Computed values

Q: What does rev-vdW-DF2 give for ordered W₀.₅Mo₀.₅O₃ (P2₁/m) (+2.25% biaxial strain in the (001) plane)?
A: The longest distance from W to its first shell of neighbours is 2.132 Å and the strain normal to the (001) plane is -3.194 %.

Q: What does PET-OMat-S (machine-learned potential) give for FeCo2Ni (Pmm2)?
A: The lowest optical phonon at the zone centre (negative if imaginary) is 132.5 cm⁻¹.

Q: What does AM05 give for half-Heusler ThPtSn?
A: The Poisson's ratio (Hill average) is 0.328, the longitudinal speed of sound in a polycrystal is 3.911 km/s, the transverse speed of sound in a polycrystal is 1.977 km/s and the elastic Debye temperature is 224.4 K.

Task: estimate the r²SCAN result for CeCdCuO4 (I4mm) (+1.5% uniaxial strain along [110], other dimensions held).
Answer: calculated band gap 0.00 eV

Q: What does optB88-vdW give for copper iron silicide (Cu₃FeSi₄) (R3) (remark: doubtful: it includes the strain energy of another functional's geometry)?
A: The formation energy is 0.15 eV per atom.

Q: What does PBE give for LiRhAl₂ intermetallic (Fm3̄m)?
A: The formation energy is -0.70 eV per atom.

Task: estimate the r²SCAN result for In₂Bi intermetallic (P6/mmm).
Answer: mean Fermi velocity 10.37 10⁵ m/s

Q: What does r2SCAN+D3(BJ)-ATM give for Li₂H₆SeSO₁₀ (P1) (remark: doubtful: this method may have relaxed the cell to another structure than the given one)?
A: The hole mass (harmonic mean over directions) is 4.133 m_e.

Task: estimate the PBE result for SbFeNi₂O₆ (R3) (+2% biaxial strain in the (0001) plane).
Answer: strain normal to the (0001) plane -2.019 %

Q: What does r²SCAN give for lead zirconium tin oxide (Pb₂ZrSnO₆) (Pmm2) (-0.75% uniaxial strain along [100])?
A: The longest distance from Zr to its first shell of neighbours is 2.174 Å and the mean transverse strain is 0.200 %.

Task: estimate the PBE result for SnSi₂Ge₃ (I4̄m2) (-1.5% biaxial strain in the (001) plane) (remark: without LO-TO splitting).
Answer: highest zone-center phonon frequency 385 cm⁻¹

Task: estimate the PBE+D3 result for AgGaSeTe (P3m1).
Answer: density of states within about 0.2 eV of the Fermi level 0.362 states/eV per atom and mean Fermi velocity 6.365 10⁵ m/s

Q: What does HSE06+D3(BJ)-ATM give for AgSbNb₂O₇ (I4̄m2) (at 2.5 GPa)?
A: The calculated band gap is 2.32 eV.

Q: What does PBEsol give for SrAu5 (P6/mmm) (remark: doubtful)?
A: The density of states within about 0.2 eV of the Fermi level is 0.385 states/eV per atom.

Task: estimate the PBEsol result for Ni6Si2Ge (P-6).
Answer: volume 11.0 Å³ per atom

Task: estimate the PBE result for PdAu4 (C2/m).
Answer: density of states within about 0.2 eV of the Fermi level 0.313 states/eV per atom